formula & symmetry & experiment & theory & E_form [eV atom⁻¹] \\
\hline
Pd₃V₂O₈ & R3̄m & - & r2SCAN+U & -1.42 \\
NiCr₂O₇ & P2₁ & - & GGA-PBE & -1.54 \\
RaAlSiH & P63mc & - & r2SCANh & -0.43 \\
Ba₂LuUO₆ & Fm3̄m & - & r²SCAN & -3.56 \\
Ag(OH)F & Cc & - & r²SCAN & -0.93 \\
K₂Fe₄UO₁₀ & R3 & - & r2SCAN+U & -2.12 \\
WC & Pmma & WC (α, P-6m2): formation enthalpy -9.67 kcal/mol (298.15 K) & GGA-PBE & 0.73 \\
Ca3SiO & Pnma & - & GGA-PBE & -1.47 \\
U₃Sb₂As₃ & I4/mmm & - & r2SCAN+rVV10 & -0.84 \\
LiBO₂ & Pca2₁ & LiBO2 (P21/c): formation enthalpy -1019.2 kJ/mol (298.15 K) & r²SCAN & -2.56 \\
Cu₂MnVS₄ & Pm & - & r²SCAN & -0.79 \\
double perovskite Sr₂YBiO₆ & - & - & GGA-PBE & -2.43 \\